Calculated properties

[HSE06@PBE] HfSn2SSe5 (Cm, no. 8), freestanding sheet, 2 layers (remark: doubtful): CBM depth below vacuum = 5.46 eV